Computed values

At the DFT (r2SCAN) level, an H atom (of a hydroxyl; nearest O at 0.987 and 1.96 Å; its O has Ga at 2.05 Å (which has 4 O), In at 2.30 Å (6 O), In at 2.39 Å (5 O)) at an O vacancy holding two H (charge +2; as one H on metal and a hydroxyl; the missing O was bonded to 2 In, 1 Ga and 1 Zn; nearest metals Ga at 1.7 Å, Zn at 2.0 Å, In at 2.6 Å, In at 2.9 Å and Ga at 3.1 Å) in amorphous InGaZnO4 with a low mass density of 5.53 g cm⁻³ (remark: such values missed their lab check, which had only other elements; a learned potential made the glass) shows a ²H quadrupole coupling C_Q (eQV_zz/h) of 0.235 MHz and a η_Q of 0.03.